Computed values

LiY(CN$_{2}$)$_{2}$ in Pbcn by r²SCAN shifted to the HSE06 gap → E$_{onset}$ (direct absorption, α = 1/μm) 5.05 eV, computed absorption onset relative to the band gap 0.19 eV, E$_{onset}$ (direct absorption, α = 10/μm) 5.28 eV, linear absorption coefficient (direct transitions, 589 nm) 0.00 per μm, photovoltaic efficiency limit of a 0.5 μm film from direct optical transitions 0.0 %
VPdAu in C2/c by r2SCAN meta-GGA → formation energy per atom -0.26 eV/atom
C12H8AgN2O4 in #14 by r²SCAN+rVV10 → slope of E$_{g}$ versus pressure -5.1 meV/GPa, computed hydrostatic deformation potential of the gap (dE_g/dlnV) 0.08 eV, computed volume deformation potential of the minimum direct band gap 0.08 eV, hydrostatic bulk modulus 15.8 GPa
CoMnGaO4 in P4122 by r²SCAN+U → conduction-band density-of-states effective mass 4.0 mₑ, conduction band effective density of states N$_{c}$ at 300 K 2e+20 cm⁻³, energy offset of the next same-spin conduction band 0.00 eV, hole effective mass 6.5 mₑ, valence-band density-of-states effective mass 7.4 mₑ, valence band effective density of states N$_{v}$ at 300 K 5.1e+20 cm⁻³
CsBa(O2)2 in I41/amd by HSE06 hybrid DFT → computed bandgap 0.00 eV
SrCI in C2/m by r²SCAN+rVV10 → m$_{e}$* 0.94 mₑ
Mg$_{6}$AgZn in I4/mmm by r2SCAN meta-GGA → small-sphere absorption in water over the 400–700 nm range 5.4 μm²/μm³, small-sphere absorption in water over the 700–1350 nm range 1.6 μm²/μm³
Mg$_{2}$FeAsO$_{6}$ in R3 by r²SCAN+U → slope of E$_{g}$ versus pressure 6.4 meV/GPa, computed hydrostatic deformation potential of the gap (dE_g/dlnV) -1.19 eV, computed volume deformation potential of the minimum direct band gap -1.55 eV, d ln μ/d ln V of the magnetic moment μ 0.01, hydrostatic bulk modulus 186 GPa